Calculated properties

With PBEsol, we obtain for YNi2Ga [R-3m] an electron-phonon resistivity at 300 K of 12.7 uOhm cm.

With PBEsol, we obtain for Ba2GaO4 [I4/mmm] an electron-phonon resistivity at 300 K of 72.0 uOhm cm.

With PBEsol, we obtain for MgTi4SnC2 [P-6m2] an electron-phonon resistivity at 300 K of 18.1 uOhm cm.

In the lab, ZrGe (Pnma) shows a resistivity of 61.8 μΩ cm (298 K). With PBEsol, we obtain for ZrGe [Fm-3m] an electron-phonon resistivity at 300 K of 31.1 uOhm cm.

With r²SCAN, we obtain for HfTi3CN3 [Pm-3m] an electron-phonon resistivity at 300 K of 17.6 uOhm cm.

With r²SCAN, we obtain for Ba2AlAu [Amm2] an electron-phonon resistivity at 300 K of 117.1 uOhm cm.

Calculations on MgY2Ag [P4mm] with PBEsol yield an electron-phonon resistivity at 300 K of 83.1 uOhm cm.

With PBEsol, we obtain for Au7Rh [Fm-3m] an electron-phonon resistivity at 300 K of 11.8 uOhm cm.

Calculations on Nb2PtAu [P4/mmm] with PBEsol yield an electron-phonon resistivity at 300 K of 13.5 uOhm cm.

With PBEsol, we obtain for Nb2PtCu [I4/mmm] an electron-phonon resistivity at 300 K of 13.0 uOhm cm.

With PBEsol, we obtain for Mo3Cu [Pm-3n] (at the lattice parameters of Mo3Al) an electron-phonon resistivity at 300 K of 38.1 uOhm cm.

Calculations on BaGa4Si3 [P4/mmm] with r²SCAN yield an electron-phonon resistivity at 300 K of 14.3 uOhm cm.

Calculations on Hf5In [P-62m] with PBEsol yield an electron-phonon resistivity at 300 K of 85.9 uOhm cm.

Calculations on RuCu3 [Cmmm] with r²SCAN yield an electron-phonon resistivity at 300 K of 6.2 uOhm cm.

With r²SCAN, we obtain for LaCuGa2Al4 [P4/mmm] (on the lattice of LaAuGa2Al4) an electron-phonon resistivity at 300 K of 24.6 uOhm cm.

With r²SCAN, we obtain for MoTiSiGe3 [C2] an electron-phonon resistivity at 300 K of 53.9 uOhm cm.

Calculations on Y2GaAl [P4/mmm] with PBEsol yield an electron-phonon resistivity at 300 K of 20.8 uOhm cm.

Calculations on W4Cu [I4/mmm] with r²SCAN yield an electron-phonon resistivity at 300 K of 73.8 uOhm cm.

Calculations on YZrLi2 [Fm-3m] with r²SCAN (remark: doubtful: two programs disagree under PBEsol) yield an electron-phonon resistivity at 300 K of 58.3 uOhm cm.

With PBEsol, we obtain for BaIn2 [Imma] an electron-phonon resistivity at 300 K of 37.0 uOhm cm.

Calculations on A15 Mo3Sn with r²SCAN yield an electron-phonon resistivity at 300 K of 17.8 uOhm cm.

Calculations on BaPt2Ni [R-3m] (at the lattice parameters of BaIr2Ni) with PBEsol yield an electron-phonon resistivity at 300 K of 18.4 uOhm cm.

With r²SCAN, we obtain for ZrTiSi2 [Amm2] an electron-phonon resistivity at 300 K of 16.1 uOhm cm.

With PBEsol, we obtain for CaCdSi [P4/nmm] an electron-phonon resistivity at 300 K of 48.8 uOhm cm.